hexagonal BeO (No. 186), 1/3[1-100](0001) slip, glide set, 3% compressive strain normal to the slip plane, including the work done against the constant normal stress by HSE06 on r2SCAN geometries (remark: not checked against measurements) → unstable stacking energy, atoms relaxed only perpendicular to the fault plane 1913 mJ/m², generalized stacking fault energy (GSFE) at the end of the slip path, relaxed only normal to the fault plane 114 mJ/m²
cubic GaN (No. 216), 1/2[1-10](111) slip, glide-set slip by HSE06 on r2SCAN geometries (remark: not checked against measurements; the cell has little or no gap) → γus (normal and lateral relaxation) 1853 mJ/m²
InP (F-43m), slip by 1/6[11-2] on (111), in the glide set, under 2% compressive biaxial strain in the plane by r²SCAN (remark: not checked against measurements) → unstable stacking energy, atoms relaxed only perpendicular to the fault plane 1184 mJ/m², fractional slip displacement at the energy maximum, relaxed only along the plane normal 0.5, ideal shear strength (atoms relaxed only normal to the slip plane) 16.41 GPa, generalized stacking fault energy (GSFE) at the end of the slip path, relaxed only normal to the fault plane 17.6 mJ/m²
orthorhombic Cu3Ge (No. 59), glide by [001] on the (010) slip plane, interplanar spacing at the slip plane 2.08 Å, lattice parameters b < c < a by PBEsol on r2SCAN geometries (remark: not checked against measurements) → unstable stacking energy, atoms relaxed only perpendicular to the fault plane 941 mJ/m²
cubic Pd (No. 225), 1/2[1-10](111) slip by LDA on r2SCAN geometries (remark: not checked against measurements) → unstable stacking energy, atoms relaxed only perpendicular to the fault plane 603 mJ/m²
cubic AlSb (No. 216), 1/6[11-2](111) slip, glide set, on the plane adjacent to a pre-existing intrinsic stacking fault, as in twinning by PBEsol on r2SCAN geometries (remark: not checked against measurements) → γus (normal relaxation only, referenced to perfect crystal) 1105 mJ/m², generalized stacking fault energy (GSFE) at the end of the slip path, referenced to the perfect crystal, relaxed only normal to the fault plane 20.6 mJ/m²
hexagonal Os (No. 194), 1/3[2-1-10](0001) slip by LDA on r2SCAN geometries (remark: not checked against measurements) → γus (normal and lateral relaxation) 1375 mJ/m²
tetragonal NbAs (No. 109), glide by [100] on the (010) slip plane, interplanar spacing 1.73 Å at the slip plane by RPBE on r2SCAN geometries (remark: not checked against measurements) → γus (normal and lateral relaxation) 1841 mJ/m²